Formula, Case, Method, Remark, IIR lost per cell (one line of equal height) [km/mol]
amorphous SiO2 slab bearing 4.1 OH per square nanometer of surface, "loss peak (mostly the O-H stretch of hydrogen-bonded OH bonded to Ru and Si) in the infrared difference spectrum (after less before, reacting groups only, field normal to the surface, 20 cm-1 line width) of the step O-H* + O-Ru(C5H5)* → (O)2Ru* + CpH (earlier: RuCp2 binds at O-H and loses Cp as CpH), computational cell 1.5 nm² in area", r2SCAN+rVV10, "not checked against measurements; one small patch, and a learned potential made the glass; the product may have lower forms", 2.4